Calculated properties

When L12 TaRh3 is calculated with hybrid DFT (HSE06), the electronic DOS in a window of about ±0.2 eV centered on the Fermi energy is 0.341 states/eV per atom and the ⟨vF⟩ is 6.986 10⁵ m/s.
When P2 Ru4 Y1(001) (P42/mnm) (d_slab = 3.7 Å) is calculated with vdW-DF2, the electronic DOS in a window of about ±0.2 eV centered on the Fermi energy is 1.079 states/eV per atom.
We ran vdW-DF3-opt2 on a (010) film of Au4 Pd1 Sc1 (thickness ≈ 9 Å, indices referred to the ordered cell) and found that its electronic DOS in a window of about ±0.2 eV centered on the Fermi energy is 0.509 states/eV per atom.
We ran r²SCAN+rVV10 on Mn1 V10(100) (C2/m) (d_slab = 6.9 Å) and found that its electronic DOS in a window of about ±0.2 eV centered on the Fermi energy is 1.241 states/eV per atom.
We ran SOGGA on Ag1 Ba1(010) (Pnma) (d_slab = 9.7 Å) and found that its electronic DOS in a window of about ±0.2 eV centered on the Fermi energy is 0.738 states/eV per atom.
We ran DFT (r2SCAN) on a (001) film of Ag1 Au1 In1 (≈9-Å-thick layer) and found that its electronic DOS in a window of about ±0.2 eV centered on the Fermi energy is 0.277 states/eV per atom.
We ran hybrid DFT (HSE06) on the (11-20) surface of ThSi2 (P6/mmm) (12.3 Å film) and found that its electronic DOS in a window of about ±0.2 eV centered on the Fermi energy is 0.465 states/eV per atom.
When the (010) surface of Sr3Mg2Au3Sn (Amm2) (13.5 Å film) is calculated with HSE03, the electronic DOS in a window of about ±0.2 eV centered on the Fermi energy is 0.561 states/eV per atom.
We ran DFT (r2SCAN) on Al3 Pt2 Ru2 Ti1(110) (P4mm) (d_slab = 4.4 Å) and found that its electronic DOS in a window of about ±0.2 eV centered on the Fermi energy is 0.637 states/eV per atom.
We ran hybrid DFT (HSE06) on Ir1 V9(010) (C2/m) (d_slab = 4.2 Å) and found that its electronic DOS in a window of about ±0.2 eV centered on the Fermi energy is 1.075 states/eV per atom.
When Ge6 Nb2 Ti1 (C222) is calculated with hybrid DFT (HSE06), the electronic DOS in a window of about ±0.2 eV centered on the Fermi energy is 0.224 states/eV per atom.
We ran MGGAC on a (001) film of Bi4 Pt2 Rh1 (thickness: approx. 12 Å, indexing: ordered cell, substitution: As for outermost Bi) and found that its electronic DOS in a window of about ±0.2 eV centered on the Fermi energy is 0.490 states/eV per atom.
When Au1 Sb4 Sn5(100) (I4/mmm) (d_slab = 8.5 Å) is calculated with SG4 (remark: doubtful), the electronic DOS in a window of about ±0.2 eV centered on the Fermi energy is 0.454 states/eV per atom.
We ran hybrid DFT (HSE06) on a (100) film of Ba1 Ge3 Pd1 (around 9 angstroms thick, outermost palladium swapped out for nickel) (remark: doubtful) and found that its electronic DOS in a window of about ±0.2 eV centered on the Fermi energy is 0.341 states/eV per atom.
When Cu1 Pt1 W1(100) (P4/nmm) (d_slab = 5.5 Å) is calculated with hybrid DFT (HSE06), the electronic DOS in a window of about ±0.2 eV centered on the Fermi energy is 0.416 states/eV per atom.
We ran hybrid DFT (HSE06) on Co4 Fe1 Ir1 (Pmmm) (remark: not the ground state) and found that its electronic DOS in a window of about ±0.2 eV centered on the Fermi energy is 0.354 states/eV per atom, its spin polarization near EF is -40.61 % and its largest local magnetic moment (spin contribution) is 3.220 μ_B.
We ran r²SCAN+rVV10 on the (10-10) surface of VCo3Ni3 (P63/m) (11.4 Å film) (remark: doubtful) and found that its electronic DOS in a window of about ±0.2 eV centered on the Fermi energy is 0.748 states/eV per atom, its spin polarization near EF is -42.06 % and its largest local magnetic moment (spin contribution) is 2.113 μ_B.
We ran DFT (LDA) on Ta1 W3 (Immm) and found that its electronic DOS in a window of about ±0.2 eV centered on the Fermi energy is 0.377 states/eV per atom and its ⟨vF⟩ is 7.851 10⁵ m/s.
When the (110) surface of Sc4FeGa3 (P4/mmm) (11.3 Å film) is calculated with DFT (r2SCAN), the electronic DOS in a window of about ±0.2 eV centered on the Fermi energy is 0.683 states/eV per atom.
We ran r²SCAN+SOC on B2 C1 Rh2 Y1(100) (I4/mmm) (d_slab = 7.5 Å) and found that its electronic DOS in a window of about ±0.2 eV centered on the Fermi energy is 0.299 states/eV per atom.
When MgTaRh2 (P4/mmm) is calculated with DFT (PBEsol), the electronic DOS in a window of about ±0.2 eV centered on the Fermi energy is 0.761 states/eV per atom, the ⟨vF⟩ is 3.844 10⁵ m/s, the GH is 57.31 GPa, the isotropic Young's modulus in the Voigt–Reuss–Hill (VRH) scheme is 150.8 GPa, the single-crystal elastic constant C11 is 193.5 GPa and the single-crystal elastic constant C12 is 98.36 GPa.
When Cu1 Hf2 Si4(001) (Cmcm) (d_slab = 9.1 Å) is calculated with DFT (LDA), the electronic DOS in a window of about ±0.2 eV centered on the Fermi energy is 0.453 states/eV per atom.
We ran DFT (r2SCAN) on a (10-10) film of Al3 Co1 La3 Si2 (thickness ≈ 12 Å, indices referred to the ordered cell) and found that its electronic DOS in a window of about ±0.2 eV centered on the Fermi energy is 0.562 states/eV per atom.
When Ag2 Ni1 Zn5 (I4/mmm) is calculated with hybrid DFT (HSE06), the electronic DOS in a window of about ±0.2 eV centered on the Fermi energy is 0.227 states/eV per atom.
When Ga1 Rh3 (Pmmn) is calculated with DFT (LDA), the electronic DOS in a window of about ±0.2 eV centered on the Fermi energy is 0.935 states/eV per atom.
We ran DFT (LDA) on a (100) film of TiPt3 (about 8 Å thick) and found that its electronic DOS in a window of about ±0.2 eV centered on the Fermi energy is 0.858 states/eV per atom.
We ran DFT (PBEsol) on Li1 O3 Ru1(001) (Pnma) (d_slab = 10.0 Å) and found that its electronic DOS in a window of about ±0.2 eV centered on the Fermi energy is 0.476 states/eV per atom.
We ran r²SCAN+SOC on Ga1 Ge2 Ir1 (Cmcm) and found that its electronic DOS in a window of about ±0.2 eV centered on the Fermi energy is 0.198 states/eV per atom.
When a (100) film of C1 Ge2 Mo2 Y2 (thickness: approx. 9 Å, indexing: ordered cell, substitution: W for outermost Mo) is calculated with DFT (LDA), the electronic DOS in a window of about ±0.2 eV centered on the Fermi energy is 0.561 states/eV per atom.
We ran hybrid DFT (HSE06) on In1 Np2 Pd2(100) (P4/mbm) (d_slab = 3.8 Å) (remark: not the ground state; doubtful) and found that its electronic DOS in a window of about ±0.2 eV centered on the Fermi energy is 0.478 states/eV per atom.
We ran DFT (PBEsol) on Ir1 Mn5(10-10) (P-62m) (d_slab = 7.6 Å) and found that its electronic DOS in a window of about ±0.2 eV centered on the Fermi energy is 1.341 states/eV per atom.
We ran BEEF-vdW on L21 NbCo2Ga(110) (d_slab = 8.3 Å) and found that its electronic DOS in a window of about ±0.2 eV centered on the Fermi energy is 0.827 states/eV per atom, its spin polarization near EF is 11.96 % and its largest local magnetic moment (spin contribution) is 0.682 μ_B.